Task: estimate the ωB97M-V/SMD//B3LYP-D4 result for the transition state in the aqueous oxidation of the Si-Ge bond of SiH2-Ge on an edge of a ten-atom cage cut from silicon and capped with H, as on a (100) face, with Si elsewhere (a cluster model of SiGe) by peracetic acid (3 further explicit waters, etchant at 1 mol/L, one-step oxidation; at this point: Ge-O forms, Si-O forms, Si-Ge breaks, O-O breaks and H transfer) (remark: a structure keeps a stray imaginary mode).
Answer: Si-Ge Wiberg bond order (bond to the leaving group) 0.72, intrinsic atomic orbital charge on the central Si 0.59 e, intrinsic atomic orbital charge on the leaving Ge -0.12 e and Si-O Wiberg bond order (forming bond) 0.44

Task: estimate the r²SCAN result for interstitial Ru in 4H-SiC (space group P63mc) (net spin 1 μB at charge +1 and 0 μB at charge 0, in a metastable form at charge +1) (remark: one charge is never the lowest (negative U); such barriers missed their lab check, and real ones can be far lower).
Answer: classical capture barrier from the configuration-coordinate curves (electron capture at charge +1) 0.61 eV, Marcus capture barrier (electron capture at charge +1) 0.70 eV and Marcus capture barrier (hole capture at charge 0) 0.32 eV

Q: What does PBEsol on r2SCAN+rVV10 geometries give for a zero-bias MIM junction of FE ZrO2(001) (Pca2_1) with Mo(110) on both sides (8 cation planes thick, bcc Mo strained to fit the film, abrupt single-domain model, polarization counted from cubic fluorite, with 1/2 O removed and 1/2 F added for each outermost cation at its top interface, at the top electrode) (remark: the same calculation in r2SCAN+rVV10 missed its lab check; includes any change in the interface's bonding)?
A: The change in the electron barrier on polarization switching (pointing away from the electrode minus toward it) is -0.20 eV.

Task: estimate the harmonic transition-state theory on optB88-vdW//rev-vdW-DF2 result for Rh(acac)(CO)2* → Rh(CO)2* + acac* on Rh(211) with 7.9 NH nm⁻² preadsorbed (1.78 nm² cell, acac: acetylacetonate) (remark: the same calculation in rev-vdW-DF2 missed its lab check on clean surfaces' barriers; DFT didn't follow the whole path; may be too fast, as any rise to the separated fragments isn't counted).
Answer: log10 of the forward rate constant in s⁻¹ (200 °C) 0.1, log10 of the forward rate constant in s⁻¹ (300 °C) 2.6, log10 of the forward rate constant in s⁻¹ (400 °C) 4.3 and log10 of the reaction probability per collision from the gas (300 °C, if the layer doesn't block it) 0.0

Task: estimate the transition-state theory on PBEsol result for a single In atom adsorbed on monolayer hexagonal BN (remark: the same calculation in r2SCAN+rVV10 missed its lab check on barriers; the prefactor is assumed, and may be tenfold off; only a scale, as the barrier is under 3 kT).
Answer: rate per path of hopping in the easiest direction (25 °C) 3.5e+12 s⁻¹, rate per path of hopping in the easiest direction (100 °C) 4.9e+12 s⁻¹, rate per path of hopping in the easiest direction (250 °C) 7.8e+12 s⁻¹ and rate per path of hopping in the easiest direction (400 °C) 1.1e+13 s⁻¹

Q: What does HSE06 on r2SCAN+rVV10 geometries give for polar orthorhombic (Pca21) Hf0.25Zr0.75O2 with Ba on 6.25% of the cation sites and compensating vacancies on 3.12% of the O sites (σ = 0, Zr23Hf7Ba2O62 SQS (one configuration), homogeneous P reversal through Pbcm, O anions traversing the metal planes)?
A: The computed band gap (at the transition state) is 4.95 eV.

Q: What does r2SCAN+rVV10 give for layered hexagonal (held flat) BeO with Zn on 41.7% of the cation sites (stress-free, one quasi-random Be28Zn20O48 cell)?
A: The mean Bader charge of Be is 1.76 e, the mean Bader charge of Zn is 1.31 e and the mean Bader charge of O is -1.57 e.

Q: What does r2SCAN+rVV10 give for a shorted capacitor of tetragonal (P4mm) PbTiO3 (001) on SrO-ended SrRuO3(001) and under Ag(001) (slab of 17 cation planes, TiO2-terminated, cubic perovskite SrRuO3 and fcc Ag strained to fit the film, sharp single-domain model, P directed toward the bottom interface, planes indexed from the top) (remark: not checked against measurements; the top electrode is strained by up to 5.0%)?
A: The density of states at the Fermi level in cation plane 7 is 5.8e-06 per eV per cation, the density of states at the Fermi level in cation plane 8 is 1.2e-05 per eV per cation, the density of states at the Fermi level in cation plane 9 is 3.5e-05 per eV per cation, the density of states at the Fermi level in cation plane 10 is 0.00011 per eV per cation, the density of states at the Fermi level in cation plane 11 is 0.0040 per eV per cation and the density of states at the Fermi level in cation plane 12 is 0.00094 per eV per cation.